DFT results

RuTi [Pm$\bar{3}$m], vacancy-mediated migration of Rh, from substitutional Rh on the Ti sublattice plus an Ti vacancy, the most stable pair having Rh on an Ru site / DFT-r2SCAN / Bader charge of Rh (at the transition state) -0.53 e / magnetic moment of Rh (at the transition state) 0 μB / relaxation volume (at the transition state) -2.0 Å³ / shortest Rh-Ru distance (at the transition state) 2.68 Å / shortest Rh-Ti distance (at the transition state) 2.87 Å
V2N [P-31m], Rh migration by the interstitial mechanism / DFT-r2SCAN / Bader charge of Rh (at the transition state) -0.80 e / magnetic moment of Rh (at the transition state) 0 μB / relaxation volume (at the transition state) 15.6 Å³ / shortest Rh-V distance (at the transition state) 2.09 Å / shortest Rh-N distance (at the transition state) 2.47 Å
rhodium interstitial in amorphous Y$_{2}$Si$_{2}$O$_{7}$, for q = +1, averaged over cells with only the lowest-energy site of each counted / DFT-r2SCAN (remark: a learned potential made the glass) / Bader charge of Rh 0.52 e / net spin moment 0.0 μB
OsAl [Pm$\bar{3}$m], vacancy-mediated migration of Rh, occupying the Os lattice site, associated with a missing Os atom / DFT-r2SCAN / Bader charge of Rh (in the lowest state) -1.91 e / magnetic moment of Rh (in the lowest state) 0 μB / relaxation volume (in the lowest state) -2.2 Å³ / shortest Rh-Al distance (in the lowest state) 2.59 Å / shortest Rh-Os distance (in the lowest state) 2.99 Å
Ti$_{3}$SiC$_{2}$ [P6$_{3}$/mmc], Rh-on-Si substitution / DFT-r2SCAN / Bader charge of Rh -1.27 e / magnetic moment of Rh 0 μB / relaxation volume 6.4 Å³ / shortest Rh-Si distance 2.70 Å / shortest Rh-Ti distance 2.76 Å
bare Rh(111), surface Rh atom (bonded to 9 Rh, and to O of the adsorbate; 0.1 Å above the adsorbate-free surface's top heavy atom; one of 3 alike) beside the adsorbed product of the step OMe* → O* + CH3* (earlier: OMe is adsorbed alone), coverage 1.01 per nm² / r2SCAN on r2SCAN+rVV10 geometries (remark: the product may have lower forms) / Bader charge of Rh (ground state) 0.19 e / Bader charge of Rh (with the core hole, counting its charge) 0.05 e / range of the initial-state Rh 3d5/2 shifts over the like atoms (highest less lowest) 0.09 eV
MoN [Pnma], Rh-on-Mo substitution / DFT-r2SCAN / Bader charge of Rh 0.57 e / magnetic moment of Rh 0 μB / relaxation volume 0.4 Å³ / shortest Rh-N distance 2.13 Å / shortest Rh-Mo distance 2.70 Å
interstitial Rh solute atom in hydrogenated amorphous silicon carbonitride SiCN:H (21% H), charge state q = 0, arithmetic mean over cells / DFT-r2SCAN (remark: the glass is a bond-switching model; a saddle is unconfirmed) / Bader charge of Rh (at the transition state of migration) -0.04 e / net spin moment (at the transition state of migration) 1 μB / distance from Rh to its nearest atom (at the transition state of migration) 1.82 Å / strain energy of the glass (at the transition state of migration) 1.01 eV
Au [Fm$\bar{3}$m], vacancy-mediated migration of Rh, occupying the Au lattice site, associated with a missing Au atom / DFT-r2SCAN / Bader charge of Rh (at the transition state) 0.17 e / magnetic moment of Rh (at the transition state) 0 μB / relaxation volume (at the transition state) -6.6 Å³ / shortest Rh-Au distance (at the transition state) 2.67 Å
WC [P$\bar{6}$m2], migration of the Rh interstitial / DFT-r2SCAN / Bader charge of Rh (at the transition state) -0.52 e / magnetic moment of Rh (at the transition state) 0 μB / relaxation volume (at the transition state) 19.3 Å³ / shortest Rh-C distance (at the transition state) 2.06 Å / shortest Rh-W distance (at the transition state) 2.33 Å
W [Pm$\bar{3}$n], substitutional Rh, energetically preferred site among the inequivalent ones / DFT-r2SCAN / Bader charge of Rh -1.11 e / magnetic moment of Rh 0 μB / relaxation volume -3.0 Å³ / shortest Rh-W distance 2.82 Å
rhodium interstitial in amorphous Na$_{2}$Si$_{2}$O$_{5}$, charge state q = +1, arithmetic mean over cells / DFT-r2SCAN (remark: a learned potential made the glass) / Bader charge of Rh (at the transition state of migration) 0.52 e / net spin moment (at the transition state of migration) 0.0 μB / distance from Rh to its nearest atom (at the transition state of migration) 2.02 Å / strain energy of the glass (at the transition state of migration) 2.45 eV
an extra Rh atom in amorphous TiSi2O6, charge 0, mean over cells / DFT-r2SCAN (remark: a learned potential made the glass) / Bader charge of Rh (at the start of migration) 0.34 e / net spin moment (at the start of migration) 1 μB / distance from Rh to its nearest atom (at the start of migration) 2.06 Å / strain energy of the glass (at the start of migration) 0.80 eV
TiN [Fm-3m], Rh migration by the interstitial mechanism / DFT-r2SCAN / Bader charge of Rh (at the transition state) -0.13 e / magnetic moment of Rh (at the transition state) 0 μB / relaxation volume (at the transition state) 24.6 Å³ / shortest Rh-N distance (at the transition state) 1.92 Å / shortest Rh-Ti distance (at the transition state) 2.06 Å
Re [P6$_{3}$/mmc], vacancy-mediated migration of Rh, occupying the Re lattice site, associated with a missing Re atom / DFT-r2SCAN / Bader charge of Rh (at the transition state) -0.37 e / magnetic moment of Rh (at the transition state) 0 μB / relaxation volume (at the transition state) -3.1 Å³ / shortest Rh-Re distance (at the transition state) 2.55 Å
Rh atom dissolved interstitially in amorphous SiBCN with 8% H content, for q = -1, averaged over cells with only the lowest-energy site of each counted / DFT-r2SCAN (remark: the glass is a bond-switching model; the guest binds to a flaw of the glass in some cells) / Bader charge of Rh -0.35 e / net spin moment 0.0 μB